{"formula": "near-interface carbon interstitial in SiO₂/4H-SiC(11̄00)", "case": "1.0 Å into the amorphous SiO2 from interface 2, bonded to 1 C + 3 Si at charge +2, bonded to 1 C + 2 Si at charge -2, Fermi level at the VBM of 4H-SiC, against graphite", "xc": "r²SCAN", "remark": "one site in one model; its depth differs with its charge; not checked against measurements", "formation energy (q = +2) [eV]": 1.39}
{"formula": "COOH adsorbed on Rh(211) precovered with 1.7 (EtCp) per nm²", "case": "1.78 nm² cell", "xc": "r2SCAN+rVV10//rev-vdW-DF2", "remark": "the same calculation in rev-vdW-DF2 missed its lab check on clean surfaces; the slab's lower magnetic state isn't used", "formation energy referenced to gas-phase H₂O, CH₄ and H₂ [eV]": 0.91}
{"formula": "COOH on acac-precovered Ru(101̄5) (1.8 acac/nm²)", "case": "1.69 nm² cell, acac: acetylacetonate", "xc": "rev-vdW-DF2", "remark": "this method missed its lab check on clean surfaces", "formation energy referenced to gas-phase H₂O, CH₄ and H₂ [eV]": 0.34}
{"formula": "TiSi", "sg": "No. 62", "case": "neutral Ti vacancy (V_Ti)", "xc": "r²SCAN", "remark": "not checked against measurements", "E_form vs. elemental bulk Ti [eV]": 3.43}
{"formula": "one added water molecule, intact or split into two hydroxyls, in amorphous Ga-Zn oxide (Ga:Zn = 1:1)", "case": "mean over void-neighbouring sites, Fermi level at the conduction band minimum, with gaseous water as reference", "xc": "HISS", "remark": "a learned potential made the glass; not checked against measurements, and a related check on crystals missed; without dispersion", "formation enthalpy, charge 0, dissociated into two hydroxyls [eV]": -0.85, "ΔEf, charge 0, non-dissociated molecule [eV]": -0.44}
{"formula": "Ti(cyclo[CCHCHCHCHCH])(C6H6) adsorbed on Si/Ti-terminated C54-TiSi2(131) (axes a < b < c)", "xc": "r2SCAN+rVV10//rev-vdW-DF2", "remark": "the same calculation in rev-vdW-DF2 missed its lab check", "reaction energy of formation from solid titanium, gaseous CH₄ and gaseous H₂ [eV]": 11.51}
{"formula": "CNH adsorbed on Al/Cu-terminated θ-CuAl2(101)", "xc": "r2SCAN+rVV10//rev-vdW-DF2", "remark": "the same calculation in rev-vdW-DF2 missed its lab check", "formation energy referenced to gas-phase CH₄, NH₃ and H₂ [eV]": 2.46}
{"formula": "SiH₂Cl_ad on the Si termination of tetragonal WSi₂(112) already bearing F adatoms at an areal density of 12.1 nm⁻²", "case": "A = 1.24 nm²", "xc": "optB88-vdW//rev-vdW-DF2", "remark": "the same calculation in rev-vdW-DF2 missed its lab check on clean surfaces; the surface itself rearranges; the layer rearranges into a higher form than its reference, and a lower one may exist; the layer has a lower arrangement that the search missed; the search may have missed a lower arrangement of the layer; may include a further rebuilding of the surface", "formation energy referenced to gas-phase SiH₄, HCl and H₂ [eV]": -1.33, "change in adsorbate binding energy from the clean surface (positive = weakened, negative = strengthened) [eV]": 0.43}
{"formula": "V_N near the Si₃N₄/Si(111) interface", "case": "3.2 Å into the amorphous Si₃N₄ from interface 1, site bonded to 3 Si, EF at the VBM of Si, vs. N₂ molecules", "xc": "HSE06", "remark": "one site in one model; not checked against measurements", "formation energy (q = +1) [eV]": 4.41, "formation energy (q = 0) [eV]": 4.71, "formation energy (q = -1) [eV]": 5.61}
{"formula": "an N vacancy near the interface of Si3N4 on the polar faces of Al0.25Ga0.75N", "case": "5.5 Å into the amorphous Si3N4 from interface 1, the metal face, (0001), of Al0.25Ga0.75N against Si3N4, at a site bonded to 3 Si, Fermi level at the VBM of Al0.25Ga0.75N, against N2 molecules", "xc": "HISS", "remark": "one site in one model; the defect moves or rebonds away from this site; not checked against measurements", "formation energy (q = +1) [eV]": -0.52, "formation energy (q = 0) [eV]": 3.21, "formation energy (q = -1) [eV]": 5.48}
{"formula": "interstitial O in amorphous InGaZnO4 of low density (5.53 g/cm³)", "case": "mean over sites, Fermi level at the conduction band minimum, against ½O2", "xc": "HISS", "remark": "a learned potential made the glass; not checked against measurements, and a related check on crystals missed", "defect formation energy, q = -2 [eV]": -2.29}
{"formula": "SiCl₂SiCl₃ adsorbed on Si-terminated IrSi(011) (axes b < a < c) precovered with 10.2 P per nm²", "case": "A = 1.57 nm²", "xc": "RPBE//rev-vdW-DF2", "remark": "the same calculation in rev-vdW-DF2 missed its lab check on clean surfaces; the surface itself rearranges; an adsorbed state may be short-lived", "formation energy referenced to gas-phase HCl, SiH₄ and H₂ [eV]": -3.10, "change in adsorbate binding energy from the clean surface (positive = weakened, negative = strengthened) [eV]": 0.61}
{"formula": "H interstitial near the interfaces of a ZrO₂/SiO₂/Si(001) gate stack", "case": "0.4 Å into the amorphous ZrO2 from interface 2, the first interface of SiO2 with ZrO2, bonded to 1 O at charge +1, bonded to 2 Zr at charge -1, Fermi level at the VBM of Si, against H2 molecules", "xc": "HSE06", "remark": "one site in one model; the H stays a proton, with its electrons on the stack's own atoms; not checked against measurements", "formation energy (q = 0) [eV]": 1.20}
{"formula": "SiClOCH₃ on ZrSi₂(021) (axes c < a < b), Si termination", "xc": "optB88-vdW//rev-vdW-DF2", "remark": "the same calculation in rev-vdW-DF2 missed its lab check", "E_form relative to CH₄, H₂O, SiH₄, HCl and H₂ gases [eV]": -1.52}
{"formula": "an O vacancy near the interface of Al2O3 on Ga-terminated GaAs(001)", "case": "4.7 Å into the amorphous Al2O3 from interface 2, the lower cation-terminated (001) face of GaAs against Al2O3, at a site bonded to 4 Al, Fermi level at the VBM of GaAs, against O2 molecules", "xc": "HSE06", "remark": "one site in one model; not checked against measurements", "formation energy (q = +1) [eV]": 5.70, "formation energy (q = 0) [eV]": 6.63}
{"formula": "CH3CNCH3 adsorbed on Ni/Si-terminated NiSi(010) (axes b < a < c)", "xc": "r2SCAN+rVV10//rev-vdW-DF2", "remark": "the same calculation in rev-vdW-DF2 missed its lab check", "formation energy referenced to gas-phase CH₄, NH₃ and H₂ [eV]": 1.87}
{"formula": "V_Ga near the interface of SiO₂ with the (11̄00) face of GaN", "case": "6.3 Å into the GaN from interface 1, at a site bonded to 4 N, Fermi level at the VBM of GaN, against α-Ga", "xc": "r²SCAN", "remark": "one site in one model; not checked against measurements", "formation energy (q = 0) [eV]": 7.38, "formation energy (q = -1) [eV]": 8.37, "formation energy (q = -2) [eV]": 9.76, "formation energy (q = -3) [eV]": 11.62}
{"formula": "nitrogen substituting for oxygen near the interface of amorphous Al₂O₃ on amorphous InGa₃Zn₂O₈", "case": "1.8 Å into the amorphous Al2O3 from interface 1, at a site bonded to 2 Al + 1 Ga, Fermi level at the VBM of amorphous InGa3Zn2O8, against N2 molecules and O2 molecules", "xc": "r²SCAN", "remark": "one site in one model; includes a wider rearrangement of the stack; not converged with the cell's size; not checked against measurements", "formation energy (q = +3) [eV]": 2.83}
{"formula": "CH₂CHCCCHCHC adsorbed on the Ir(100) surface", "xc": "RPBE//rev-vdW-DF2", "remark": "the same calculation in rev-vdW-DF2 missed its lab check", "formation energy relative to CH₄(g) and H₂(g) [eV]": 8.00}
{"formula": "near-interface hydrogen interstitial in a-Al₂O₃/ML-MoS₂", "case": "0.4 Å into the monolayer MoS2 from interface 2, bonded to 1 O at charge +1, bonded to 1 Al at charge -1, Fermi level at the VBM of monolayer MoS2, against H2 molecules", "xc": "r2SCAN+rVV10", "remark": "one site in one model; not converged with the cell's size; its depth differs with its charge; not checked against measurements", "formation energy (q = -1) [eV]": 1.55}
{"formula": "extra H atom on NiAl(110) (Al/Ni termination) at a pre-existing H coverage of 10.7 nm⁻²", "case": "A = 0.94 nm²", "xc": "rev-vdW-DF2", "remark": "this method missed its lab check on clean surfaces", "E_f [reference species: H₂(g)] [eV]": 0.04, "change in adsorbate binding energy from the clean surface (positive = weakened, negative = strengthened) [eV]": 0.34}
{"formula": "cyclo[CCHCHCHCH] adsorbed on Ni-terminated δ-Ni2Si(100) (axes b < a < c) precovered with 15.3 Si per nm²", "case": "A = 1.05 nm²", "xc": "RPBE//rev-vdW-DF2", "remark": "the same calculation in rev-vdW-DF2 missed its lab check on clean surfaces", "formation energy relative to CH₄(g) and H₂(g) [eV]": 6.92, "change in adsorbate binding energy from the clean surface (positive = weakened, negative = strengthened) [eV]": -0.04}
{"formula": "H_i in the interfacial region of HfO₂ on Ge(001)", "case": "0.4 Å into the Ge from interface 2, the lower (001) face of Ge against HfO2, bonded to 1 O at charge +1, bonded to 1 O at charge -1, Fermi level at the VBM of Ge, against H2 molecules", "xc": "HISS", "remark": "one site in one model; its depth differs with its charge; not checked against measurements", "formation energy (q = +1) [eV]": -1.41}
{"formula": "SiH₃ on Co/Si-terminated CoSi(100) with preadsorbed Cp (1.9 nm⁻²)", "case": "A = 1.56 nm²", "xc": "r2SCAN+rVV10//rev-vdW-DF2", "remark": "the same calculation in rev-vdW-DF2 missed its lab check on clean surfaces; the slab's lower magnetic state isn't used", "formation energy relative to SiH₄(g) and H₂(g) [eV]": -1.50}
{"formula": "adsorbed SiH₃SiH₂SiH₂ on Si-terminated NbSi₂(101̄2) carrying 6.5 pre-adsorbed Br per nm²", "case": "A = 1.53 nm²", "xc": "r2SCAN+rVV10//rev-vdW-DF2", "remark": "the same calculation in rev-vdW-DF2 missed its lab check on clean surfaces; the surface itself rearranges; an adsorbed state may be short-lived", "formation energy relative to SiH₄(g) and H₂(g) [eV]": -0.27, "change in adsorbate binding energy from the clean surface (positive = weakened, negative = strengthened) [eV]": 1.48}
{"formula": "interstitial H near the interface of orthorhombic HfO2(100) on amorphous Al2O3", "case": "6.3 Å into the orthorhombic HfO2 from interface 2, bonded to 1 O at charge +1, bonded to 2 Hf at charge -1, Fermi level at the VBM of orthorhombic HfO2, against H2 molecules", "xc": "r²SCAN", "remark": "one site in one model; its depth differs with its charge; not checked against measurements", "formation energy (q = +1) [eV]": -1.97}
{"formula": "oxygen interstitial defect in amorphous In-Ga-Zn oxide of metal composition In:Ga:Zn = 1:1:2", "case": "at a site where it rests at charge 0 as a peroxide ion, with O bonded to In at 2.17 Å, Zn at 2.25 Å, In at 2.31 Å, and O bonded to Zn at 1.95 Å, In at 2.12 Å, Fermi level at the conduction band minimum, against ½O2", "xc": "HISS", "remark": "a learned potential made the glass; not checked against measurements, and a related check on crystals missed; a single hole may be bound too weakly; one site in one model", "defect formation energy, q = -1 [eV]": -0.17}
{"formula": "F_O in amorphous Ga-Zn oxide (Ga:Zn = 2:1)", "case": "O site, d(O–Ga) = 1.82, 1.95 Å and d(O–Zn) = 1.98 Å in the pristine structure, EF = E_CBM, chemical potentials from ½F₂ and ½O₂", "xc": "HISS", "remark": "a learned potential made the glass; not checked against measurements; one site in one model", "defect formation energy, q = +1 [eV]": 0.26}
{"formula": "a Ga vacancy near the interface of pseudomorphic Al0.5Ga0.5N on GaN(0001)", "case": "1.0 Å into the GaN from interface 1, the Ga face, (0001), of GaN against Al0.5Ga0.5N, at a site bonded to 4 N, Fermi level at the VBM of GaN, against α-Ga", "xc": "HSE06", "remark": "one site in one model; a broken-symmetry spin state; a hybrid's energy for a metal is a doubtful reference; not checked against measurements", "formation energy (q = +1) [eV]": 7.14}
{"formula": "F on O's site in amorphous In-Ga-Zn oxide (In:Ga:Zn = 3:1:1)", "case": "at an O site originally bonded to Ga at 1.87 Å, In at 2.18 Å, In at 2.25 Å, In at 2.30 Å, Fermi level at the conduction band minimum, against ½F2 and ½O2", "xc": "HSE06", "remark": "a learned potential made the glass; not checked against measurements; one site in one model", "defect formation energy, q = +1 [eV]": -0.80}
{"formula": "CH2OH adsorbed on Mo(321) precovered with 2.4 (Cp) per nm²", "case": "1.67 nm² cell", "xc": "optB88-vdW//rev-vdW-DF2", "remark": "the same calculation in rev-vdW-DF2 missed its lab check on clean surfaces; the layer has a lower arrangement that the search missed", "formation energy referenced to gas-phase CH₄, H₂O and H₂ [eV]": 0.88}
{"formula": "As-vacancy defect near the interface between HfO₂ and GaAs(110)", "case": "0.9 Å into the GaAs from interface 1, the upper (110) face of GaAs against HfO2, at a site bonded to 3 Ga + 1 Hf, Fermi level at the VBM of GaAs, against grey As", "xc": "r²SCAN", "remark": "one site in one model; not checked against measurements", "formation energy (q = +3) [eV]": 2.73, "formation energy (q = +2) [eV]": 2.76}